| Crystal | Symmetry | Case | Functional | Remark | Result |
|---|---|---|---|---|---|
| Nb₂VS₄ | Pnnm, #58 | - | r2SCAN | - | crystallographic density Dx 5.01 g/cm³; ΔE vs. competing phases -4 meV per atom; crystal binding energy relative to isolated atoms 5.56 eV atom⁻¹; N(EF) 0.08 per eV per atom |
| (001) ScNbN surface | P4/nmm, #129 | - | r2SCAN | - | workfunction 2.60 eV |
| Ac₅RuS₄ | C2/m, #12 | - | r2SCAN | - | cell volume per atom 29.4 Å3/atom |
| manganese monoarsenide | Fm3̄m, #225 | - | r2SCAN | - | shear modulus 43 GPa; Young's modulus E 109 GPa |
| Ir3Au2B2 | P63/mmc | - | r2SCAN | - | incompressibility 228 GPa |
| Ba4SnO6 | R-3c | (11-20) surface | r2SCAN | - | specific surface energy 0.67 J/m² |
| CaRuSb | P4/nmm, #129 | - | r2SCAN | - | shear modulus 40 GPa; Young's modulus E 102 GPa |
| (111) fluorite cerium(IV) oxide surface | - | - | r2SCAN | with the H2O split | adsorption energy of H₂O at a cation site -0.62 eV; adsorption energy difference (H₂O minus NH₃) at a metal or metalloid cation site -0.04 eV |
| LaBiO₃ | Pnma, #62 | - | HSE06 | - | ΔEf -2.21 eV atom⁻¹ |
| Rb₂CaH₂F₂ | I4/mmm, #139 | - | r²SCAN+rVV10 | - | ΔEf -2.00 eV atom⁻¹ |
| MgCdZn₂Se₄ | I4̄, #82 | start: r²SCAN | GW (G0W0 from r²SCAN) | - | theoretical band gap Eg 2.84 eV |
| Pt₃SbP₅ | P3, #143 | - | HSE06 | - | theoretical band gap Eg 1.17 eV |